DFT results

| formula | symmetry | system | functional | remark | result |
|---|---|---|---|---|---|
| Ba5YC6 (barium yttrium carbide) | #12 | uniaxial [010] strain of +0.75% | DFT (r2SCAN) | - | near-Fermi-level density of states (DOS, window half-width ≈ 0.4 eV) 1.057 states/eV per atom |
| hematophanite (Pb4Fe3O8Cl) | - | external pressure of 12 GPa | DFT (r2SCAN) | doubtful: the average over energy may be far from the value at the Fermi level itself, and can even change the other way | near-Fermi-level density of states (DOS, window half-width ≈ 0.4 eV) 0.231 states/eV per atom |
| Ba3Sc2HfO9 (barium scandium hafnium oxide) | #164 | (0001) in-plane biaxial strain of -0.5% | DFT (PBEsol) | - | near-Fermi-level density of states (DOS, window half-width ≈ 0.4 eV) 0.792 states/eV per atom; strain-induced change in total energy 0.617 meV per atom; mean biaxial stress (tension positive) -1.155 GPa |
| W3TaS2Se4Te2 | #156 | - | HSE06+D3(BJ) | - | near-Fermi-level density of states (DOS, window half-width ≈ 0.4 eV) 0.234 states/eV per atom |
| LaCr7O12 (lanthanum chromium oxide) | #204 | - | DFT (PBEsol) | doubtful | near-Fermi-level density of states (DOS, window half-width ≈ 0.4 eV) 0.459 states/eV per atom |
| intermetallic Pt10FeNi | #10 | - | PBEsol+SOC | not the ground state | near-Fermi-level density of states (DOS, window half-width ≈ 0.4 eV) 1.144 states/eV per atom; max. atomic spin moment ms 3.197 μB; largest magnitude of the atomic orbital moment μL 0.071 μB |
| V2Zr2Se7Te | #6 | same cell size and shape as Hf2Zr2Se7Te | r2SCAN+D3(BJ) | - | near-Fermi-level density of states (DOS, window half-width ≈ 0.4 eV) 0.487 states/eV per atom; DOS spin polarization near EF 65.96 %; max. atomic spin moment ms 1.577 μB |
| intermetallic CrPt2Cd | #123 | - | BEEF-vdW | - | near-Fermi-level density of states (DOS, window half-width ≈ 0.4 eV) 0.753 states/eV per atom; max. atomic spin moment ms 2.584 μB |